We ran HSE06 hybrid DFT on oxygen vacancy near the a-Al2O3/a-SiO2 interface (within non-crystalline SiO2, 0.5 Å from interface no. 1) (remark: one site in one model; shallow levels aren't counted; the defect moves or rebonds away from this site; includes a wider rearrangement of the stack) and found that its stable charge state q at EF = EV (amorphous Al2O3) is 2 e and its defect charge state with the Fermi level at the conduction band edge of amorphous Al2O3 is -2 e.